Computed values

## scandium zinc nitride (Sc3ZnN) (Pm-3m)
Meep, on r2SCAN results
contrast of the reticle's dense line/space pattern: 93.4 %
mask's best-focus shift between two pitches: 11.6 nm

## Mg3Pd4Au (Cmmm)
Meep, on r2SCAN results
contrast of the reticle's dense line/space pattern: 96.0 %
mask's best-focus shift between two pitches: 10.7 nm

## intermetallic MgRuSn2 (Cmcm)
Meep, on r2SCAN results
contrast of the reticle's dense line/space pattern: 92.1 %
mask's best-focus shift between two pitches: 12.6 nm

## intermetallic CaNiIn3 (Pnma)
Meep, on r2SCAN results
contrast of the reticle's dense line/space pattern: 93.2 %
mask's best-focus shift between two pitches: 15.7 nm

## intermetallic ZrPt2Cu (P4/mmm)
Meep, on r2SCAN results
contrast of the reticle's dense line/space pattern: 92.7 %
mask's best-focus shift between two pitches: 10.7 nm

## barium nickel rhenium oxide (Ba2NiReO6) (Fm-3m)
Meep, on r2SCAN results
contrast of the reticle's dense line/space pattern: 99.9 %
mask's best-focus shift between two pitches: 16.6 nm

## MnCo2In2 (Immm)
Meep, on r2SCAN results
contrast of the reticle's dense line/space pattern: 92.4 %
mask's best-focus shift between two pitches: 10.6 nm

## zirconium boride (Zr2B) (Cmcm)
Meep, on r2SCAN results
contrast of the reticle's dense line/space pattern: 93.8 %
mask's best-focus shift between two pitches: 8.8 nm

## intermetallic YHf2Ru3 (P4/mmm)
Meep, on r2SCAN results
contrast of the reticle's dense line/space pattern: 93.5 %
mask's best-focus shift between two pitches: 6.5 nm

## Y4Sb3 (I-43d)
Meep, on r2SCAN+rVV10 results
contrast of the reticle's dense line/space pattern: 93.6 %
mask's best-focus shift between two pitches: 7.6 nm

## intermetallic MgRuSn4 (I4/mcm)
Meep, on r2SCAN results
contrast of the reticle's dense line/space pattern: 91.4 %
mask's best-focus shift between two pitches: 15.1 nm

## intermetallic Pd2Bi (Cmc2_1)
Meep, on r2SCAN results
contrast of the reticle's dense line/space pattern: 94.6 %
mask's best-focus shift between two pitches: 9.3 nm

## As1 Cr1 O3 Sc1 Sr2 (P4/nmm)
Meep, on r2SCAN results
contrast of the reticle's dense line/space pattern: 99.8 %
mask's best-focus shift between two pitches: 8.6 nm

## RhIrIn2 (Fm-3m)
Meep, on r2SCAN results
contrast of the reticle's dense line/space pattern: 98.4 %
mask's best-focus shift between two pitches: 6.3 nm

## intermetallic La2Fe2Ni15 (R-3m)
Meep, on r2SCAN results
contrast of the reticle's dense line/space pattern: 93.2 %
mask's best-focus shift between two pitches: 13.1 nm

## intermetallic ScMg2Zn (I4/mmm)
Meep, on r2SCAN results
contrast of the reticle's dense line/space pattern: 93.6 %
mask's best-focus shift between two pitches: 18.8 nm

## CaCu3Ti4O12 (Im-3)
Meep, on r2SCAN with the gap of HSE06 results
contrast of the reticle's dense line/space pattern: 99.4 %
mask's best-focus shift between two pitches: 7.0 nm

## intermetallic NiCu3 (Cmmm)
Meep, on r2SCAN results
contrast of the reticle's dense line/space pattern: 94.3 %
mask's best-focus shift between two pitches: 11.3 nm

## indium tin antimonide (InSn2Sb) (I-42d)
Meep, on r2SCAN+rVV10 results
contrast of the reticle's dense line/space pattern: 92.8 %
mask's best-focus shift between two pitches: 16.5 nm

## intermetallic MgAg4In (C2/m)
Meep, on r2SCAN results
contrast of the reticle's dense line/space pattern: 95.7 %
mask's best-focus shift between two pitches: 14.9 nm

## HfNb2Mo (F-43m)
Meep, on r2SCAN results
contrast of the reticle's dense line/space pattern: 90.8 %
mask's best-focus shift between two pitches: 13.6 nm

## intermetallic BaPdCuAl5 (Imm2)
Meep, on r2SCAN results
contrast of the reticle's dense line/space pattern: 93.5 %
mask's best-focus shift between two pitches: 14.9 nm

## C15 TiCo2
Meep, on r2SCAN results
contrast of the reticle's dense line/space pattern: 92.6 %
mask's best-focus shift between two pitches: 14.3 nm

## B2 iron monosilicide
Meep, on r2SCAN results
contrast of the reticle's dense line/space pattern: 99.0 %
mask's best-focus shift between two pitches: 10.6 nm

## hafnium zinc nitride (Hf2ZnN) (Cmcm)
Meep, on r2SCAN results
contrast of the reticle's dense line/space pattern: 97.3 %
mask's best-focus shift between two pitches: 6.0 nm

## bismuth nickel selenide (BiNiSe) (F-43m)
Meep, on r2SCAN results
contrast of the reticle's dense line/space pattern: 93.9 %
mask's best-focus shift between two pitches: 11.3 nm

## titanium copper oxide (Ti4Cu2O) (Fd-3m)
Meep, on r2SCAN results
contrast of the reticle's dense line/space pattern: 92.7 %
mask's best-focus shift between two pitches: 12.3 nm

## intermetallic LaHf2Ir2 (I4/mmm)
Meep, on r2SCAN results
contrast of the reticle's dense line/space pattern: 93.4 %
mask's best-focus shift between two pitches: 9.5 nm

## intermetallic CsHg3Bi (I4mm)
Meep, on r2SCAN+rVV10 results
contrast of the reticle's dense line/space pattern: 95.0 %
mask's best-focus shift between two pitches: 15.7 nm

## intermetallic CsHg2Tl9 (I4_1/amd)
Meep, on r2SCAN results
contrast of the reticle's dense line/space pattern: 94.8 %
mask's best-focus shift between two pitches: 19.1 nm

## intermetallic MnPd6Zn5 (Cmmm)
Meep, on r2SCAN results
contrast of the reticle's dense line/space pattern: 95.6 %
mask's best-focus shift between two pitches: 8.6 nm

## intermetallic Sc3Pd5 (Cmmm)
Meep, on r2SCAN results
contrast of the reticle's dense line/space pattern: 92.3 %
mask's best-focus shift between two pitches: 13.3 nm